Simulation summary

We ran r2SCAN meta-GGA on Ga<sub>6</sub>AsBi<sub>5</sub> (space group R3, #146) and found that its N(E) within ~0.4 eV of E<sub>F</sub> is 0.067 states/eV per atom. When HfNb6C2N5 (space group Imm2) (at 16 GPa) is calculated with SOGGA, the N(E) within ~0.4 eV of E<sub>F</sub> is 0.395 states/eV per atom. We ran rev-vdW-DF2 on Lu<sub>2</sub>Br<sub>5</sub> (space group P2<sub>1</sub>/m, #11) (+3% uniaxial strain parallel to [010]) (remark: doubtful: the average over energy may be far from the value at the Fermi level itself, and can even change the other way) and found that its N(E) within ~0.4 eV of E<sub>F</sub> is 0.371 states/eV per atom. When HfZrTi2As2 (space group Cmcm) is calculated with v2-sregTM, the N(E) within ~0.4 eV of E<sub>F</sub> is 0.581 states/eV per atom. We ran DFT (PBEsol) on ScIn<sub>2</sub>SiSe<sub>2</sub> (space group C2/c, #15) (at 1 gigapascals) and found that its N(E) within ~0.4 eV of E<sub>F</sub> is 0.324 states/eV per atom. We ran r2SCAN meta-GGA on Hf<sub>2</sub>Zn<sub>3</sub>Si (space group Fmmm, #69) and found that its N(E) within ~0.4 eV of E<sub>F</sub> is 0.296 states/eV per atom. We ran DFT-LDA on ScMn<sub>2</sub>Al<sub>5</sub> (space group I4/mmm, #139) and found that its N(E) within ~0.4 eV of E<sub>F</sub> is 0.476 states/eV per atom and its maximum local spin moment is 2.058 Bohr magnetons. We ran rVV10 on WS<sub>3</sub> (space group P-1, #2) and found that its N(E) within ~0.4 eV of E<sub>F</sub> is 0.288 states/eV per atom. When Hf4CN2 (space group P-1) is calculated with r2SCAN meta-GGA, the N(E) within ~0.4 eV of E<sub>F</sub> is 0.274 states/eV per atom. When CaAg2Se4 (space group I41/a) (at 1 GPa) is calculated with DFT-LDA, the N(E) within ~0.4 eV of E<sub>F</sub> is 0.338 states/eV per atom. We ran HSE06 hybrid DFT on Au<sub>2</sub>InPd<sub>7</sub>Sn<sub>2</sub> (space group Cm, #8) (with the lattice vectors of Au<sub>2</sub>AgPd<sub>7</sub>Sn<sub>2</sub>) and found that its N(E) within ~0.4 eV of E<sub>F</sub> is 0.319 states/eV per atom. We ran PBEsol+SOC on FeCo<sub>9</sub>Pt<sub>2</sub> (space group P3m1, #156) and found that its N(E) within ~0.4 eV of E<sub>F</sub> is 1.006 states/eV per atom, its maximum local spin moment is 2.587 Bohr magnetons and its largest single-atom μ<sub>orb</sub> (magnitude) is 0.088 Bohr magnetons. When SrPtGa (space group P2<sub>1</sub>3, #198) is calculated with BEEF-vdW, the N(E) within ~0.4 eV of E<sub>F</sub> is 0.501 states/eV per atom. We ran mBEEF on Mg<sub>12</sub>Ag<sub>2</sub>AlGa (space group Cmmm, #65) and found that its N(E) within ~0.4 eV of E<sub>F</sub> is 0.369 states/eV per atom. We ran rev-vdW-DF2 on Ge<sub>2</sub>BiIn<sub>3</sub>Te<sub>8</sub> (space group Pm, #6) and found that its N(E) within ~0.4 eV of E<sub>F</sub> is 0.294 states/eV per atom. When HfZrMoS<sub>6</sub> (space group P-31m, #162) is calculated with MN15-L, the N(E) within ~0.4 eV of E<sub>F</sub> is 0.381 states/eV per atom.